First-principles data

Calculations on the initial uptake of tricarbonyl(2,3-dimethylbutadiene)ruthenium with no inhibitor on bare Ru(0001) against SiOCH (modelled by methylated amorphous SiO2 with 2.8 Si-CH3 and 1.4 OH per nm²) (precursor at 10 Pa) with transition-state theory on rev-vdW-DF2//r²SCAN+rVV10 (no better than guessing on published processes) (remark: this method missed its lab check on sticking probabilities; first steps on ideal surfaces, not a film's selectivity; one patch of a glass that a learned potential made; the limits are for a further step that takes 1 s or no time; the slab may have a lower form; this approach missed its lab check on selectivity; uptake on Ru(0001) may be too high; uptake on SiOCH may be too low) yield a lower limit of log10 of the uptake rate on Ru(0001) over that on SiOCH (250 °C) of 12.6, a lower limit of log10 of the uptake rate on Ru(0001) over that on SiOCH (350 °C) of 11.6, a upper limit of log10 of the uptake rate on Ru(0001) over that on SiOCH (250 °C) of 15.0 and a upper limit of log10 of the uptake rate on Ru(0001) over that on SiOCH (350 °C) of 14.0.